Computed values

1. GeSnO3 (space group Amm2): optB88-vdW electron effective mass 0.39 m_e
2. BiNbO₆Pb₂ (space group #25): DFT (PBE) electron effective mass 0.58 m_e
3. InN₂Sc (space group #160): r2SCAN meta-GGA electron effective mass 0.22 m_e
4. Li₂NbO₆V (space group #148): DFT (PBE) (remark: doubtful) electron effective mass 0.57 m_e
5. Ge₅N₈Si (space group #6), (010) biaxial strain, ε = -1%: PBE+D3(BJ) electron effective mass 0.30 m_e
6. C₂LiNa (space group #44), (010) biaxial strain, ε = +3%: PBE+D4 electron effective mass 1.11 m_e
7. Ga3Al3As2Sb4 (space group Cm), -2.4% biaxial strain in the (100) plane, other dimensions held: DFT (PBE) electron effective mass 0.13 m_e
8. Tl2ZnCl4 (space group P21): DFT (PBE) electron effective mass 0.85 m_e
9. HfSe₂SnTe₂ (space group #5): PW91 electron effective mass 0.60 m_e
10. InGaN2 (space group Cm), -2.25% biaxial strain in the (010) plane, other dimensions held: DFT (PBEsol) electron effective mass 0.09 m_e
11. BaHfO₆PbZr (space group #47), lattice parameters set to BaPbZrTiO₆ values: DFT (PBE) (remark: doubtful) electron effective mass 0.61 m_e
12. MoSeTe (space group #187): PBE+D3(BJ) (remark: doubtful) electron effective mass 0.47 m_e
13. Al₈As₇Sb (space group #6), +1.2% axial strain in the [010] direction: DFT (PBEsol) electron effective mass 0.20 m_e
14. Ca₂F₆Mg (space group #71): PBE+D3(BJ) electron effective mass 0.54 m_e
15. zinc blende GaP: PBE+D3(BJ) electron effective mass 0.31 m_e [measured: electron mass 0.35 m_e (zincblende, X minimum)]
16. Cd₃S₂Se (space group #8), (100) biaxial strain, ε = -0.75%: DFT-LDA electron effective mass 0.08 m_e